PBEsol run on tetragonal Mo2B (space group I4/mcm, #140) finished: density of states within about 0.2 eV of the Fermi level = 0.695 states/eV per atom
rev-vdW-DF2 run on hexagonal NiSe finished: energy of formation = -0.27 eV/atom; vs observed: NiSe (phase not stated): formation enthalpy = -74.9 kJ/mol, or -0.388 eV/atom (298 K)
r2SCAN run on Cd2SeTe (space group R3m, #160) finished: calculated smallest direct gap = 0.636 eV
vdW-DF2 run on Sr2ZrRuO6 (space group Pmna, #53) finished: energy of formation = -2.98 eV/atom
LDA run on PdNiSi2 (space group P21/m, #11) finished: energy of formation = -0.60 eV/atom
HSEsol run on zinc-blende MgSe (space group F-43m, #216) finished: calculated band gap = 3.53 eV; vs observed: band gap = 4.0 eV (zincblende)
WC run on HfTiSi2 (space group Cmmm, #65) (remark: doubtful) finished: mean Fermi velocity = 3.756 10⁵ m/s
PBEsol run on TiWO5 (space group I4mm, #107) finished: energy of formation = -2.44 eV/atom
LDA run on GaAlAsSb (space group P3m1, #156), -2% biaxial strain parallel to (0001) finished: calculated smallest direct gap = 0.413 eV
optB88-vdW run on Mo4S7Se (space group P3m1, #156), -1% biaxial strain parallel to (0001) finished: hole mass (harmonic mean over directions) = 1.046 m_e
PET-OMAD-S (machine-learned potential) run on Ni2AlAs (space group Pmn21, #31), +0.8% biaxial strain parallel to (001) finished: energy relative to the unstrained cell = 0.788 meV/atom, mean in-plane stress, positive in tension = 1.199 GPa
SevenNet-l3i5 (machine-learned potential) run on Ga4PAsSb2 (space group Pm) finished: shear modulus (Hill average) = 26.13 GPa, Young's modulus (Hill average) = 67.05 GPa, Poisson's ratio (Hill average) = 0.283, Vickers hardness (empirical estimate) = 3.946 GPa, longitudinal speed of sound in a polycrystal = 4.112 km/s, transverse speed of sound in a polycrystal = 2.263 km/s